Calculations on ScCuGe (space group P-62m, hexagonal) with DFT-r2SCAN yield a ρ(300 K) of 39.0 μΩ·cm.

With DFT-r2SCAN, we obtain for Cs3Bi(PO4)2 (space group P-3m1) (remark: has imaginary modes) a wavenumber of the most imaginary phonon mode of -33 cm-1, a highest phonon frequency ω_max of 1116 cm-1 and a frequency of the uppermost LO branch as q → 0 of 1116 cm-1.